Calculated properties

- orthorhombic calcium bromide, -1.2% isotropic strain within the (100) plane: MACE-MPA-0 (machine-learned potential) (remark: without LO-TO splitting) top zone-centre optical mode 201 cm-1